Computed values

Within r²SCAN+rVV10, wurtzite-type AlN with yttrium on 25% of the cation sites, segregated to every second (0001) plane (no applied stress or strain, modeled with an Al$_{36}$Y$_{12}$N$_{48}$ cell) is found to have an average Born effective charge of Al perpendicular to the c axis of 2.61 e, an average Born effective charge of Al, ∥ c of 2.67 e, an average Born effective charge of Y perpendicular to the c axis of 3.28 e, an average Born effective charge of Y, ∥ c of 3.11 e, an average Born effective charge of N perpendicular to the c axis of -2.78 e and an average Born effective charge of N, ∥ c of -2.78 e.

Within r²SCAN+rVV10, (Ca, Ti)-codoped w-Al$_{0.67}$Sc$_{0.33}$N with Ca on 4.17% and Ti on 4.17% of cation sites (fully relaxed, single Al$_{28}$Sc$_{16}$Ti$_2$Ca$_2$N$_{48}$ SQS) is found to have an average Born effective charge of Al perpendicular to the c axis of 2.68 e, an average Born effective charge of Al, ∥ c of 2.78 e, an average Born effective charge of Sc perpendicular to the c axis of 3.00 e, an average Born effective charge of Sc, ∥ c of 3.28 e, an average Born effective charge of Ti perpendicular to the c axis of 3.50 e and an average Born effective charge of Ti, ∥ c of 4.09 e.

Within r²SCAN+rVV10, (Li, P)-codoped w-AlN with Li on 12.5% and P on 12.5% of cation sites (fully relaxed, single Al$_{36}$Li$_6$P$_6$N$_{48}$ SQS) is found to have an average Born effective charge of Al perpendicular to the c axis of 2.61 e, an average Born effective charge of Al, ∥ c of 2.75 e, an average Born effective charge of P perpendicular to the c axis of 3.55 e, an average Born effective charge of P, ∥ c of 3.40 e, an average Born effective charge of Li perpendicular to the c axis of 0.90 e and an average Born effective charge of Li, ∥ c of 0.96 e.

Hf$_{0.5}$Zr$_{0.5}$O$_2$, tetragonal, S.G. P42/nmc, cation sites 12.5% Al and 6.25% W (fully relaxed, single Hf$_{13}$Zr$_{13}$Al$_4$W$_2$O$_{64}$ SQS) was studied in r²SCAN+rVV10 (remark: the tetragonal cell is distorted, and is tetragonal only on average), where its mean Z* of Al equals 3.28 e, its mean Z* of Hf equals 5.23 e, its mean Z* of Zr equals 5.29 e, its mean Z* of W equals 6.49 e and its mean Z* of O equals -2.54 e.

Within r²SCAN+rVV10, Hf$_{0.5}$Zr$_{0.5}$O$_2$, tetragonal, S.G. P42/nmc, cation sites 3.12% Al and 3.12% Ta (fully relaxed, single Hf$_{15}$Zr$_{15}$AlTaO$_{64}$ SQS) (remark: the cell is held, and may deform if free) is found to have a mean Z* of Al of 3.24 e, a mean Z* of Hf of 5.29 e, a mean Z* of Zr of 5.38 e, a mean Z* of Ta of 6.27 e and a mean Z* of O of -2.65 e.

cation-anion co-doped m-HfO$_2$ (P21/c), Al on 12.5% of cation sites, F on 6.25% of anion sites (fully relaxed, single Hf$_{28}$Al$_4$O$_{60}$F$_4$ SQS) was studied in r²SCAN+rVV10, where its mean Z* of Al equals 3.34 e, its mean Z* of Hf equals 5.04 e, its mean Z* of O equals -2.48 e and its mean Z* of F equals -1.47 e.

Within r²SCAN+rVV10, Al$_{0.75}$Sc$_{0.25}$N (wurtzite), Zr content 6.25% of cation sites, compensating cation vacancies 2.08% of cation sites (fully relaxed, single Al$_{32}$Sc$_{12}$Zr$_3$N$_{48}$ SQS) is found to have an average Born effective charge of Al perpendicular to the c axis of 2.65 e, an average Born effective charge of Al, ∥ c of 2.76 e, an average Born effective charge of Sc perpendicular to the c axis of 3.01 e, an average Born effective charge of Sc, ∥ c of 3.37 e, an average Born effective charge of Zr perpendicular to the c axis of 3.87 e and an average Born effective charge of Zr, ∥ c of 4.64 e.

Y-substituted wurtzite Al$_{0.75}$Sc$_{0.25}$N (16.7% cation-site substitution) ((0001) film, ε$_{xx}$ = ε$_{yy}$ = -1%, single SQS cell (Al$_{28}$Sc$_{12}$Y$_8$N$_{48}$)) was studied in r²SCAN+rVV10, where its average Born effective charge of Al perpendicular to the c axis equals 2.64 e, its average Born effective charge of Al, ∥ c equals 2.72 e, its average Born effective charge of Y perpendicular to the c axis equals 3.24 e, its average Born effective charge of Y, ∥ c equals 3.36 e, its average Born effective charge of Sc perpendicular to the c axis equals 3.02 e and its average Born effective charge of Sc, ∥ c equals 3.28 e.

Yb-substituted wurtzite AlN (33.3% cation-site substitution) (fully relaxed, single Al$_{32}$Yb$_{16}$N$_{48}$ SQS) was studied in r²SCAN+rVV10, where its average Born effective charge of Al perpendicular to the c axis equals 2.62 e, its average Born effective charge of Al, ∥ c equals 2.73 e, its average Born effective charge of Yb perpendicular to the c axis equals 2.93 e, its average Born effective charge of Yb, ∥ c equals 3.20 e, its average Born effective charge of N perpendicular to the c axis equals -2.72 e and its average Born effective charge of N, ∥ c equals -2.89 e.

Within r²SCAN+rVV10, polar orthorhombic (Pca21) ZrO2 with Al on 6.25% of the cation sites and Ta on 6.25% of the cation sites (stress-free, one quasi-random Zr28Al2Ta2O64 cell) is found to have a mean Z* of Al of 3.47 e, a mean Z* of Zr of 5.35 e, a mean Z* of Ta of 6.24 e and a mean Z* of O of -2.65 e.

B-substituted wurtzite Al$_{0.67}$Sc$_{0.33}$N (8.33% cation-site substitution) (fully relaxed, single Al$_{28}$Sc$_{16}$B$_4$N$_{48}$ SQS) was studied in r²SCAN+rVV10, where its average Born effective charge of Al perpendicular to the c axis equals 2.64 e, its average Born effective charge of Al, ∥ c equals 2.76 e, its average Born effective charge of Sc perpendicular to the c axis equals 3.11 e, its average Born effective charge of Sc, ∥ c equals 3.37 e, its average Born effective charge of B perpendicular to the c axis equals 2.38 e and its average Born effective charge of B, ∥ c equals 2.46 e.

Within r²SCAN+rVV10, wurtzite AlN with a La cation site fraction of 8.33% and every dopant column along c fully occupied (no applied stress or strain, modeled with an Al$_{44}$La$_4$N$_{48}$ cell) is found to have an average Born effective charge of Al perpendicular to the c axis of 2.57 e, an average Born effective charge of Al, ∥ c of 2.64 e, an average Born effective charge of La perpendicular to the c axis of 3.88 e, an average Born effective charge of La, ∥ c of 4.21 e, an average Born effective charge of N perpendicular to the c axis of -2.68 e and an average Born effective charge of N, ∥ c of -2.77 e.

(B, Gd)-codoped w-AlN with B on 12.5% and Gd on 12.5% of cation sites (fully relaxed, single Al$_{36}$B$_6$Gd$_6$N$_{48}$ SQS) was studied in r²SCAN+rVV10, where its average Born effective charge of Al perpendicular to the c axis equals 2.60 e, its average Born effective charge of Al, ∥ c equals 2.73 e, its average Born effective charge of Gd perpendicular to the c axis equals 3.34 e, its average Born effective charge of Gd, ∥ c equals 3.39 e, its average Born effective charge of B perpendicular to the c axis equals 2.23 e and its average Born effective charge of B, ∥ c equals 2.43 e.

wurtzite AlN with Dy on 33.3% of the cation sites (stress-free, one quasi-random Al32Dy16N48 cell) was studied in r²SCAN+rVV10, where its average Born effective charge of Al perpendicular to the c axis equals 2.63 e, its average Born effective charge of Al, ∥ c equals 2.74 e, its average Born effective charge of Dy perpendicular to the c axis equals 3.11 e, its average Born effective charge of Dy, ∥ c equals 3.31 e, its average Born effective charge of N perpendicular to the c axis equals -2.79 e and its average Born effective charge of N, ∥ c equals -2.93 e.

Al-doped monoclinic HfO$_2$ (P21/c) with Al on 6.25% of cation sites and charge-compensating vacancies on 1.56% of O sites (coherent with the (001) plane of the polar phase at +2% biaxial strain, in its own most stable orientation, one SQS supercell (Hf$_{30}$Al$_2$O$_{63}$)) was studied in r²SCAN+rVV10, where its mean Z* of Al equals 3.31 e, its mean Z* of Hf equals 5.08 e and its mean Z* of O equals -2.52 e.

wurtzite Al$_{0.75}$Sc$_{0.25}$N in which Mg replaces 2.08% of the cations and O replaces 2.08% of the anions (fully relaxed, single Al$_{35}$Sc$_{12}$MgN$_{47}$O SQS) was studied in r²SCAN+rVV10, where its average Born effective charge of Al perpendicular to the c axis equals 2.61 e, its average Born effective charge of Al, ∥ c equals 2.72 e, its average Born effective charge of Sc perpendicular to the c axis equals 3.01 e, its average Born effective charge of Sc, ∥ c equals 3.24 e, its average Born effective charge of Mg perpendicular to the c axis equals 1.91 e and its average Born effective charge of Mg, ∥ c equals 1.98 e.